Simulation summary

In3As2Sb (P3m1, no. 156), Va_Sb^{0} center, 24-atom simulation cell | HSEsol (remark: doubtful: the moment doesn't fit the electron count, so bands are partly filled on this k-mesh) | net spin magnetisation per cell: 0.514 Bohr magnetons | maximum local spin moment: 0.053 Bohr magnetons
Ge2TiSiN4O2 (P1, no. 1), C_N center (site 2 of 4), 8.33% C doping | PBE | net spin magnetisation per cell: 1 Bohr magnetons | maximum local spin moment: 0.240 Bohr magnetons
Cd3S2Se (P3m1, no. 156), As_Se center (site 2 of 2), 25% As doping | LDA (remark: doubtful) | net spin magnetisation per cell: 0.205 Bohr magnetons | maximum local spin moment: 0.088 Bohr magnetons
CrO3 (Ama2, no. 40), Va_O^{0} center (site 1 of 3), 32-atom simulation cell | LDA | net spin magnetisation per cell: 2 Bohr magnetons | maximum local spin moment: 1.140 Bohr magnetons
KLaTi2O6 (Pmm2, no. 25), N_O center (site 4 of 4), 1 out of 24 | PBEsol | net spin magnetisation per cell: 1 Bohr magnetons | maximum local spin moment: 0.525 Bohr magnetons
In2Al2P3As (Cm), neutral In vacancy (site 2 of 2), under +0.5% of biaxial strain in the (001) plane (on the ordered crystal's own axes), 48-atom cell | PBE (remark: doubtful: the moment doesn't fit the electron count, so bands are partly filled on this k-mesh) | net spin magnetisation per cell: 1.508 Bohr magnetons | maximum local spin moment: 0.254 Bohr magnetons
Sr2CuO4 (I4/mmm, no. 139), Ni_Cu center, 1 out of 5 | LDA | net spin magnetisation per cell: 0.700 Bohr magnetons | maximum local spin moment: 0.176 Bohr magnetons
In2AlSbAs2 (P3m1, no. 156), Va_Sb^{0} center, 24-atom simulation cell | LDA (remark: doubtful: the moment doesn't fit the electron count, so bands are partly filled on this k-mesh) | net spin magnetisation per cell: 0.663 Bohr magnetons | maximum local spin moment: 0.114 Bohr magnetons
orthorhombic MgGeN2 (Pna2_1, no. 33), C_N center (site 2 of 2), 1 out of 16 | PBEsol+D3(BJ) | net spin magnetisation per cell: 1 Bohr magnetons | maximum local spin moment: 0.343 Bohr magnetons
W3MoO12 (P4mm, no. 99), Va_W^{0} center (site 2 of 3), 32-atom simulation cell | PBE | net spin magnetisation per cell: 1.952 Bohr magnetons | maximum local spin moment: 0.252 Bohr magnetons
MgZnSiO4 (Imma), Li substituting for Zn, 1 in 4 | PBEsol (remark: doubtful) | net spin magnetisation per cell: 0.323 Bohr magnetons | maximum local spin moment: 0.040 Bohr magnetons
Mg6SbAs3 (Cm), neutral Mg vacancy (site 6 of 6), 30-atom cell | mBJ (remark: doubtful) | net spin magnetisation per cell: 0.319 Bohr magnetons | maximum local spin moment: 0.019 Bohr magnetons
Mg3Al2N4 (C2/c, no. 15), Va_Mg^{0} center (6-fold site), 36-atom simulation cell | rVV10 (remark: doubtful: the moment doesn't fit the electron count, so bands are partly filled on this k-mesh) | net spin magnetisation per cell: 0.743 Bohr magnetons | maximum local spin moment: 0.093 Bohr magnetons
PbCl2-type ThS2 (Pnma), As substituting for S (12-fold site), 1 in 16 | r2SCAN (remark: doubtful) | net spin magnetisation per cell: 0.112 Bohr magnetons | maximum local spin moment: 0.040 Bohr magnetons
MgGaAlO4 (Imma, no. 74), Va_Mg^{0} center, 28-atom simulation cell | PBEsol (remark: doubtful) | net spin magnetisation per cell: 2 Bohr magnetons
HfSnS4 (P3m1, no. 156), Va_S^{0} center (site 3 of 4), 24-atom simulation cell | LDA (remark: doubtful: the moment doesn't fit the electron count, so bands are partly filled on this k-mesh) | net spin magnetisation per cell: 1.008 Bohr magnetons | maximum local spin moment: 0.243 Bohr magnetons